First-principles data

hexagonal Li₂PdPt (P6̄m2, No. 187) by DFT-r2SCAN => T_vis (daylight, 10 nm thick film) 50 %